Computed values

PdNi3B2 (Fmm2) was studied in r2SCAN-L, where its DOS near EF (about ±0.4 eV) equals 0.598 states/eV per atom.
Within HSE06, Pb3La5C (P63/mcm, hexagonal) is found to have a DOS near EF (about ±0.4 eV) of 0.616 states/eV per atom.
Neutral antisite B on the Ru sublattice (BRu) in Ga2Ru3Mg3B (P-62m, hexagonal) (27 atoms/cell) was studied in r2SCAN+SOC, where its DOS near EF (about ±0.4 eV) equals 0.326 states/eV per atom.
A neutral vacancy on the Sc sublattice (VSc) (site 1 of 2) in Sc2S (P63mc, hexagonal) (24 atoms/cell) was studied in r2SCAN, where its DOS near EF (about ±0.4 eV) equals 0.851 states/eV per atom.
In5CuY (P4/mmm, tetragonal) was studied in HSE06, where its DOS near EF (about ±0.4 eV) equals 0.358 states/eV per atom.
Within WC, BaCaZn (P4/mmm) is found to have a DOS near EF (about ±0.4 eV) of 0.931 states/eV per atom.
Within HSE06, Nb-site Pd (PdNb) in CrB-type niobium monoboride (Cmcm, orthorhombic) (site fraction 1/14) is found to have a DOS near EF (about ±0.4 eV) of 0.240 states/eV per atom.
Within r2SCAN, Zn substituting for Cu in TaPtCu4 (F-43m) (1 in 16) is found to have a DOS near EF (about ±0.4 eV) of 0.396 states/eV per atom.
Within AM05, CoFe11 (P-6m2, hexagonal) is found to have a DOS near EF (about ±0.4 eV) of 1.343 states/eV per atom.
Within AM05, CoPd5HfGe4 (Amm2) is found to have a DOS near EF (about ±0.4 eV) of 0.458 states/eV per atom.
LaZrTaN3 (P21/m) was studied in r2SCAN+SOC, where its DOS near EF (about ±0.4 eV) equals 0.303 states/eV per atom.
Within HSE06, GaHfS (P4/nmm, tetragonal) is found to have a DOS near EF (about ±0.4 eV) of 0.250 states/eV per atom.